Simulation summary

At the rev-vdW-DF2 level, ordered Sn₀.₅Ge₀.₅S [Pmn2₁] (same cell size and shape as SnGeSe₂) shows a directionally averaged hole effective mass (harmonic mean) of 0.441 m_e.
According to PBEsol, ordered Ga₀.₇₅Al₀.₂₅P₀.₇₅Sb₀.₂₅ [Pmm2] has a directionally averaged hole effective mass (harmonic mean) of 0.187 m_e.
According to LDA, sodium thioantimonate [I4̄3m] has a directionally averaged hole effective mass (harmonic mean) of 0.926 m_e.
At the PBEsol level, YInAlN3 [P-3m1] (P-3m1 order with 33% unlike pairs) shows a directionally averaged hole effective mass (harmonic mean) of 0.621 m_e.
At the WC level, BaCd₂P₂ [P3̄m1] ((112̄0)-plane biaxial strain: -0.5%) shows a directionally averaged hole effective mass (harmonic mean) of 0.129 m_e.
At the WC level, ordered InSe₀.₂₅S₀.₇₅ [Pm] (+3.6% shear, axes [001] and [010]) shows a directionally averaged hole effective mass (harmonic mean) of 0.304 m_e.
According to TPSS, KYSn2O6 [P4/mmm] has a directionally averaged hole effective mass (harmonic mean) of 1.611 m_e.
According to PBE, ordered Hf₀.₅Zr₀.₅NiSn [R3m] (+2% uniaxial deformation along [0001], cell otherwise fixed) has a directionally averaged hole effective mass (harmonic mean) of 0.585 m_e, an elastic strain energy of 5.227 meV/atom and a uniaxial stress σ (positive in tension) of 4.168 GPa.
According to PBE+D3, ZIS [I4̄] has a directionally averaged hole effective mass (harmonic mean) of 0.396 m_e, a G_VRH of 21.20 GPa, a Young's modulus E in the Hill approximation of 54.21 GPa, a stiffness matrix element C11 of 56.20 GPa and a stiffness matrix element C12 of 36.48 GPa.
According to rSCAN, wurtzite magnesium sulphide has a directionally averaged hole effective mass (harmonic mean) of 0.703 m_e.
According to PBEsol, TiWO5 [Pm] (-2% biaxial strain in the (001) plane) has a directionally averaged hole effective mass (harmonic mean) of 1.820 m_e and an average in-plane normal stress (+ tensile, − compressive) of -8.543 GPa.
According to LDA, Na2MgSe2 [Ibam] (+2.4% uniaxial strain along [001]) has a directionally averaged hole effective mass (harmonic mean) of 0.529 m_e, an elastic strain energy of 1.454 meV/atom and a uniaxial stress σ (positive in tension) of 0.792 GPa.